[r2SCAN+rVV10] single Ru adatom on the Cu(100) surface alloy with 25 at.% Mn in the outermost layer (remark: not checked against measurements; functionals disagree on its spin; the added element's arrangement is assumed): ΔE_hop, easy direction = 0.609 eV, activation barrier for atomic exchange between the adatom and the surface layer = 1.042 eV
[r2SCAN+rVV10] H-Si(111) surface with each top Si atom singly terminated, etch step (*Si)Si(OH)3 → *Si(OH) + Si(OH)2(g) (Si(OH)2 leaving), 1.15 nm² cell (remark: this method missed its lab check on desorption): rxn energy (to sep. products) = 2.30 eV
[TASK on r2SCAN+rVV10 geometries] wurtzite Al0.67Sc0.33N(0001) capacitor with short-circuited W(110) electrodes, 8 cation planes thick, ordered alloy with zigzag chains of the rarer cation, bcc W strained to fit the film, abrupt single-domain model (remark: not checked against measurements): out-of-plane electric field E_z inside the film (negative if antiparallel to P) = 3.2 MV/cm
[DD-PBE0 on HSE06 geometries] beta-gallium oxide, point defect Na_Ga, charge -1, spin 1/2, on the Ga site with 6 O at a mean 2.00 Å, about C1 symmetry, nucleus: Na with 6 O at 2.11 to 2.28 Å, part of the defect, 2.28 Å from the atom with the most spin (remark: the isotropic part lacks core polarization): a_iso(²³Na) = -2.93 MHz, ²³Na axial hyperfine parameter b (with A∥ = a + 2b) = 2.86 MHz
[r2SCAN+rVV10] TiN(100) (clean surface), reaction [C2H3O2]* + MoOF4 → F* + [C2H3O2]MoOF3* at a full inhibitor layer of acetic acid (bound by AcOH → C2H3O2* + ½ H2; 5.6 per nm²), 1.78 nm² cell (remark: not checked against measurements): apparent activation energy relative to the separated reactants = -0.75 eV, energy of the adsorbed products relative to the separated reactants = -1.45 eV
[PBE0-D3(BJ)] gas-phase reaction W(OtBu)6 + NH3 → W(NH2)(OtBu)5 + tBuOH: imaginary frequency of the transition state (absolute value) = 115 cm-1, R_TS(N-H) for bond breaking = 1.101 Å, R_TS(W-O) for bond breaking = 2.461 Å, d_TS(O-H), forming bond = 1.361 Å, d_TS(W-N), forming bond = 2.214 Å
[hybrid DFT (HSE06)] vacant O site in amorphous Ga–Zn oxide (Ga:Zn = 5:1), mean over 7 sites with 2 Ga + 1 Zn around the O site (remark: a learned potential made the glass; not checked against measurements): lowest single-hop barrier, charge +2, vacancy moving = 0.86 eV
[HSE06 ΔSCF on r2SCAN+rVV10 geometries] hydroxylated monoclinic HfO2 (-111) facet with 2.3 terminal OH and 2.3 μ-OH groups per nm², F atom (bonded to Hf; one of 2 alike) of intact adsorbed HfF4, coverage 0.76 per nm² (remark: its lab check passed, but had no case like this): F 1s BE (vs. E_vac of the adsorbate-free surface, one-point calibration to experiment) = 689.29 eV
[PBE0-D3(BJ)/SMD//B3LYP-D4] aqueous cleavage of the Si-Si bond of SiH2(OH)-SiH2BH3⁻ (a cluster model of boron-doped silicon) by HF2⁻, 3 further explicit waters, etchant at 1 mol/L, associative path (remark: this method missed its lab check; the change with temperature is unreliable; continuum solvation is poor at so high a charge): log10 of the pseudo-first-order Eyring rate constant per bond in s⁻¹ at 80 °C and 1 mol/L etchant = -7.9
[transition-state theory on optB88-vdW//r2SCAN+rVV10] a-SiO2 with an OH site density of 4.1 sites/nm², reaction [C2H2O2]H* + RuO4 → [C2H2O2]ORuO2(OH)* at a full inhibitor layer of acetic acid (bound by AcOH + OH* → C2H3O2* + H2O; 3.4 per nm²), 1.45 nm² cell, gas at 10 Pa (remark: not checked against measurements; one patch of a glass that a learned potential made; the slab has a lower form; with estimated vibrations): Arrhenius activation energy for reaction from the adsorbed state (250 °C) = 1.32 eV, log10 of the first-order rate constant for reaction of the adsorbed species, in s⁻¹, at 250 °C = -1.5, decadic logarithm of the reverse reaction rate constant, k in s⁻¹, at 250 °C = -3.5, log10 of the reaction probability at 250 °C = -11.9
[DFT (r2SCAN)] amorphous InGaZnO4 of low density (5.53 g/cm³), O atom (bonded to 1 In, 1 Ga and 1 Zn; 2.74 Å from the defect) at an O vacancy holding one H (charge -1; as H on metal; the missing O was bonded to 2 In and 1 Ga; nearest metals Ga at 2.0 Å, In at 2.6 Å, In at 2.9 Å, Ga at 2.9 Å and Zn at 3.3 Å) (remark: such values missed their lab check; a learned potential made the glass; metals trap two of the electrons, and in HSE06 such forms are almost never as stable as charge +1): C_Q(¹⁷O) = -3.41 MHz, η (EFG) = 0.83
[RPBE + defect scattering theory] Al2Ti (Cmmm), off-center Cl on Al's site, the 2d Al site, with the a axis shorter than b (remark: not checked against measurements): Tr(Δρ_0)/(3c) (c → 0) = 35.7 μΩ cm per at.%
[optB88-vdW//rev-vdW-DF2] PO adsorbed on Al/Ir-terminated IrAl(110) (remark: the same calculation in rev-vdW-DF2 missed its lab check): formation energy relative to H2O(g), PH3(g) and H2(g) = -1.77 eV
[HSE06-D3(BJ)//r2SCAN+rVV10] H-covered AlN(0001)-2×2 with N adatoms, reaction H* + H* → H2(g) (recombinative desorption) at an adatom and the nearest rest atom (N-H and Al-H), 1.00 nm² cell (remark: its k-points omit Γ, so the gap may be too wide): lowest unoccupied orbital energy of the slab on the vacuum scale after the step, once any gaseous product has left = -2.48 eV
[BEEF-vdW on rev-vdW-DF2 geometries] OH-covered (0001) face of α-Al2O3 bearing 15.3 bridging OH groups per square nanometre, ordered monolayer of the silanetriol C4H12O3Si (O-H* + R-Si(OH)3 → O-Si(OH)2R* + H2O, R = butyl), 5.11 molecules per nm², 1 per cell (remark: this kind of calculation missed its lab check; such changes were mostly too negative; the silanes aren't cross-linked): ΔΦ (vacuum level shift, no band bending) = 0.98 eV
[B2GP-PLYP-D3(BJ)//ωB97X-D3(BJ)] the gas-phase dissociative ionization e⁻ + Ge(O)Me2 → Ge(O)Me + CH3⁺ + 2 e⁻ (remark: not checked against measurements): minimum energy thermochemically required for the reaction at 0 K = 12.66 eV
[DFT (r2SCAN)] quartz-type germanium dioxide, point defect As_i: Q_Bader(As), q = +5 = 2.82 e, Q_Bader(As), q = +3 = 1.87 e, Q_Bader(As), q = +1 = 1.83 e, Q_Bader(As), q = -1 = 0.57 e
[harmonic transition-state theory on RPBE//rev-vdW-DF2] SiF* dissociation to F* and Si* on the Mo(321) surface: base-10 logarithm of the forward reaction rate constant in s⁻¹ at 200 °C = 6.0, base-10 logarithm of the forward reaction rate constant in s⁻¹ at 300 °C = 7.2, base-10 logarithm of the forward reaction rate constant in s⁻¹ at 400 °C = 8.0, log10 of the reverse rate constant in s⁻¹ at 300 °C, per site at unit coverages = 1.9
[r2SCAN+rVV10] parallel bilayer of BN midway between Ab Bc and Ab Ca stacking, at +2% biaxial strain, sites lettered from the bottom, anions in capitals (remark: not checked against measurements): energy relative to Ab Bc stacking = 4.93 meV per unit cell, vertical distance between the nearest atomic planes of adjacent layers = 3.337 Å
[r2SCAN-D4//rev-vdW-DF2] solid Sn(C5H4NSe)2(Me)2 (C5H4NSe has SMILES [Se-]c1ccccn1), molecular crystal, space group Pna21, 8 formula units per primitive cell (remark: the same calculation in rev-vdW-DF2 missed its lab check on differences between like compounds): static-lattice sublimation energy = 122.3 kJ/mol, approximate solid-to-gas enthalpy change at 298 K (static energy change − 2RT) = 117.3 kJ/mol, D4 dispersion contribution to the static sublimation energy = 77.3 kJ/mol
[BEEF-vdW on rev-vdW-DF2 geometries] bare m-WO3(001) surface, ordered monolayer of the amine C4H11N (R-NH2 → RNH2*, R = butyl), 3.69 molecules per nm², 2 per cell (remark: not checked against measurements): reaction energy per molecule relative to the uncoated surface and gas-phase molecules (negative = favorable) = -1.36 eV
[scalar-relativistic MP2] Ti–W pair (neutral atoms, isolated), lowest electronic state found, head-on collision, by centre-of-mass energy (remark: not checked against measurements): minimum approach distance at an energy of 300 eV = 0.833 Å, minimum approach distance at an energy of 1000 eV = 0.620 Å, minimum approach distance at an energy of 3000 eV = 0.4447 Å
[r2SCAN+rVV10] NH2/NH-terminated β-Si3N4(0001) (6.0 NH2 nm⁻², 6.0 NH nm⁻²), band of the rock of CH3 bonded to Si (2 modes per cell) at the reacting site after the step N-H* + SiMe2(NMe2)2 → N-SiMe(NMe2)2* + CH4, 1.5 nm² cell (remark: not checked against measurements; the product may have lower forms): out-of-plane IR intensity per cell = 14 km/mol
[B2GP-PLYP-D3(BJ)//ωB97X-D3(BJ)] the gas-phase dissociative ionization e⁻ + HfF4(NCMe) → HfF4⁺ + MeCN + 2 e⁻, NCMe: acetonitrile (remark: not checked against measurements): minimum energy thermochemically required for the reaction at 0 K = 15.12 eV
[PBE0-D3(BJ)//ωB97X-D3(BJ)] gas-phase dissociative electron attachment e⁻ + HfCl(OEt) → HfCl⁻ + OEt (remark: not checked against measurements; the spin-orbit correction may lower a closed shell slightly too much; a structure keeps a stray imaginary mode): minimum energy thermochemically required for the reaction at 0 K = 4.65 eV
[DFT-PBEsol] La/Ta co-substituted Pca2₁ HfO2 (La on 3.12% of cation sites, Ta on 3.12% of cation sites), stress-free, one quasi-random Hf30LaTaO64 cell, single domain, axis 1 the long one and 3 along the polarization as counted from fluorite (remark: not checked against measurements): stiffness tensor element c11 = 371 GPa, stiffness tensor element c22 = 391 GPa, stiffness tensor element c33 = 375 GPa, stiffness tensor element c23 = 132 GPa, stiffness tensor element c13 = 114 GPa, stiffness tensor element c12 = 148 GPa
[HSE06 on r2SCAN+rVV10 geometries] a free-standing (011) film of 6 cation layers cut from polar orthorhombic (Pca21) Hf0.5Zr0.5O2, polar axis c, Hf and Zr in alternate planes, with 1 × (F⁻ added on the positive face and O replaced by F on the negative face) per 37 Å² cell (remark: this method missed its lab check; the k-mesh can miss a band edge): ionization energy from the bulk VBM at the positive polar surface = 9.37 eV, bulk-based ionization potential (IP) of the negative polar face = 7.34 eV
[rev-vdW-DF2] elementary step CH2CHCHC* + * → CHCHCHC* + H* on C54-TiSi2(111) with Si termination (remark: not checked against measurements; the surface itself rearranges): ΔE of reaction with adsorbates at infinite separation = 0.12 eV
[PBEsol on rescaled r2SCAN geometries] cobalt aluminide (Pm-3m), C trapped at a vacancy of Al, C next to 4 Co and 1 Al, including the vacancy's formation, C taken from diamond, removed Al referred to the pure element (remark: not checked against measurements; run without spin, though r2SCAN would give the crystal moments): energy of solution ΔE_sol (ZPE not included) = 4.19 eV
[r2SCAN ΔSCF on r2SCAN+rVV10 geometries] clean (010)-oriented NiSi surface (Pnma convention, b shorter than a and c), surface Ni atom (bonded to 4 Si, and to Cl of the adsorbate; 0.1 Å above the adsorbate-free surface's top heavy atom) beside reacted SiCl4 (split into Cl3Si (on Ni and Si) and Cl (on Si)), coverage 0.89 per nm² (remark: its lab check passed, but had no case like this; the thin slab distorts; the surface is metastable, as it has a lower form; its calibration, in a metal, may not carry over; other products may be lower): Ni 2p3/2 binding energy (referenced to the Fermi level, calibrated to one measured line) = 852.85 eV
[rev-vdW-DF2] cyclic CCCH2CH2CH(O)CH adsorbed on the W(110) surface: adsorbate net charge from Bader charge analysis = -1.95 e, adsorption-induced work function change at a coverage of one adsorbate per 1.14 nm² = -0.73 eV, upper end of the adsorbate's harmonic vibrational spectrum = 3040 cm-1
[rev-vdW-DF2] dissociation of adsorbed MoF5 into MoF4* and F* on Si-terminated Mo5Si3(110) (remark: this method missed its lab check; it probably has a faster way to split): energy barrier for the surface reaction from the adsorbed initial state = 0.04 eV, E_TS relative to the gas-phase reactant = -2.56 eV